Computed values

At the PBEsol+DMFT level, H2Mn2O3 (P-3m1) (remark: not the ground state) shows a maximum PM-phase persistent d-shell moment of 4.858 Bohr magnetons and a max. instantaneous d moment of 4.872 Bohr magnetons.
According to PBEsol+DMFT, VWO5 (Cm) has a maximum PM-phase persistent d-shell moment of 0.933 Bohr magnetons and a max. instantaneous d moment of 1.613 Bohr magnetons.
At the PBEsol+DMFT level, Y2FePt3Si4 (P-4m2) shows a maximum PM-phase persistent d-shell moment of 0.528 Bohr magnetons, a max. instantaneous d moment of 1.811 Bohr magnetons and a ratio of the quasiparticle effective mass to the band mass of 1.273.
According to PBEsol+DMFT, Co2S (Cmcm) (at 8 GPa) has a maximum PM-phase persistent d-shell moment of 0.277 Bohr magnetons, a max. instantaneous d moment of 1.482 Bohr magnetons and a ratio of the quasiparticle effective mass to the band mass of 1.579.
According to PBEsol+DMFT, VMo2Se6 (P-31m) has a maximum PM-phase persistent d-shell moment of 0.285 Bohr magnetons, a max. instantaneous d moment of 1.890 Bohr magnetons and a ratio of the quasiparticle effective mass to the band mass of 1.228.
According to PBEsol+DMFT, Ti6In2N (P-3m1) has a maximum PM-phase persistent d-shell moment of 0.309 Bohr magnetons, a max. instantaneous d moment of 1.657 Bohr magnetons and a ratio of the quasiparticle effective mass to the band mass of 1.381.
According to PBEsol+DMFT, Fe2Co (P-3m1) (under biaxial strain of -2.4% in the (0001) plane) has a maximum PM-phase persistent d-shell moment of 1.826 Bohr magnetons and a max. instantaneous d moment of 2.361 Bohr magnetons.
At the PBEsol+DMFT level, L12 TiPt3 (Pm-3m) shows a maximum PM-phase persistent d-shell moment of 0.115 Bohr magnetons, a max. instantaneous d moment of 1.554 Bohr magnetons and a ratio of the quasiparticle effective mass to the band mass of 1.076.
According to PBEsol+DMFT, Mn2NiGe (P4/mmm) has a maximum PM-phase persistent d-shell moment of 2.472 Bohr magnetons and a max. instantaneous d moment of 2.938 Bohr magnetons.
At the PBEsol+DMFT level, TiMoCo3Pt3 (P-4m2) (under biaxial strain of -2.25% in the (001) plane) shows a maximum PM-phase persistent d-shell moment of 0.826 Bohr magnetons, a max. instantaneous d moment of 1.778 Bohr magnetons and a ratio of the quasiparticle effective mass to the band mass of 1.795.
At the PBEsol+DMFT level, Co3Pt2 (P-3m1) (under biaxial strain of +0.75% in the (0001) plane) shows a maximum PM-phase persistent d-shell moment of 1.198 Bohr magnetons, a max. instantaneous d moment of 1.766 Bohr magnetons and a ratio of the quasiparticle effective mass to the band mass of 2.434.
According to PBEsol+DMFT, Sc2Ti2BiSb (I4mm) has a maximum PM-phase persistent d-shell moment of 0.491 Bohr magnetons, a max. instantaneous d moment of 1.730 Bohr magnetons and a ratio of the quasiparticle effective mass to the band mass of 1.336.